First-principles data

formula  symmetry  case  theory  remark  result
ReO3  P6322  +1.5% biaxial strain in the (0001) plane  GGA-PBE  without LO-TO splitting  ω_max(Γ) 862 cm-1
NiCrSe2  P-3m1  -  GGA-PBEsol  without LO-TO splitting  ω_max(Γ) 217 cm-1
V4AlC3 MAX phase  P63/mmc  -  GGA-PBE  -  density of states N(E) averaged over approximately EF ± 0.4 eV 0.420 states/eV per atom
TiHfPbMgO6  Amm2  at 6 GPa  DFT-LDA  -  calculated lowest direct band-gap energy E_dir 2.938 eV